DFT results

We ran PBEsol's bands and phonons, by Fröhlich's formula on LiInTe2 (space group Pmc21, no. 26) and found that its Fröhlich coupling constant α of the more strongly coupled carrier is 0.80.